Simulation summary

crystal	space group	system	method	remark	result
Hg₈S₆TeSe	Pm	-	DFT-r2SCAN	doubtful: two programs disagree under PBEsol	mean nearest-neighbour distance 2.588 Å; lattice parameter c 14.23 Å
alpha-oxygen	C2/m	-4.5% biaxial strain parallel to (100), zero out-of-plane strain	rVV10	-	mean nearest-neighbour distance 1.228 Å; minimum distance from O to its nearest neighbors 1.228 Å; maximum first-shell bond length around oxygen 1.228 Å
RhPt₂Cu₄Ni	I4/mmm	-1.5% biaxial strain parallel to (001), zero out-of-plane strain	DFT-r2SCAN	-	mean nearest-neighbour distance 2.584 Å; minimum distance from Cu to its nearest neighbors 2.584 Å; maximum first-shell bond length around copper 2.617 Å
Cd2Nb2O7	C2/m	on the lattice of Mg2Nb2O7	DFT-HSE06	-	mean nearest-neighbour distance 1.873 Å; mean distance d_avg of the 6 nearest atoms from the Cd site 2.213 Å
Ga3Al2P2Sb3	I-4m2	on the lattice of Ga3Al2As2Sb3	DFT-PBEsol	-	mean nearest-neighbour distance 2.541 Å; mean distance d_avg of the 4 nearest atoms from the P site 2.475 Å
SrPbO₃ (strontium metaplumbate)	Imma	same cell size and shape as SrPtO₃	DFT-r2SCAN	-	mean nearest-neighbour distance 2.115 Å; mean distance d_avg of the 6 nearest atoms from the Pb site 2.062 Å
BaSbH	P1	+3% biaxial strain parallel to (010), zero out-of-plane strain	DFT-PBEsol	-	mean nearest-neighbour distance 2.155 Å; minimum distance from Sb to its nearest neighbors 2.705 Å; maximum first-shell bond length around antimony 2.952 Å
BaNiO₂	P3₁21	same cell size and shape as BaZnO₂	DFT-HSE06	-	mean nearest-neighbour distance 2.129 Å; mean distance d_avg of the 4 nearest atoms from the Ni site 1.969 Å